DFT results

rock-salt YSe (space group Fm-3m), -2% biaxial strain in the (001) plane / PBE / lowest zone-centre optic mode frequency (negative when imaginary) 190.6 1/cm
HfPtSe4 (space group No. 10) / PBE+D3(BJ) / volumetric mass density 8.522 g/cc / mean NN distance 2.574 Å / unit cell dimension a 5.893 Å / b 3.739 Å / cell parameter along the c axis 6.101 Å / lattice angle β of the conventional cell 92.21 degrees
InGaBi2 (space group No. 160), +1.6% isotropic strain within the (0001) plane / LDA / ε_⊥ (normal to the (0001) plane) -1.150 %
GeSiO4 (space group No. 65) / WC / V/N 8.7 Å^3/atom
half-Heusler LiMgAs, uniaxial strain ε = +1.5% along [001] / HSE06@PBE / calculated bandgap energy 1.97 eV
MgBNi3 (space group Pm-3m) / PBE / volumetric mass density 6.063 g/cc / mean NN distance 2.094 Å / unit cell dimension a 3.867 Å / average B-site bond length (6 nearest neighbors) 1.934 Å
Ti8CN7 (space group No. 65), +2% isotropic strain within the (001) plane / r²SCAN / unit cell dimension a 6.130 Å / b 12.27 Å / cell parameter along the c axis 4.215 Å / volumetric mass density 5.165 g/cc / mean NN distance 2.108 Å / distance from carbon to the closest atom in its first coordination shell 2.107 Å
O3-type sodium chromium disulfide (space group No. 166), -3% isotropic strain within the (0001) plane / MACE-MPA-0 (machine-learned potential) / lowest zone-centre optic mode frequency (negative when imaginary) 142.1 1/cm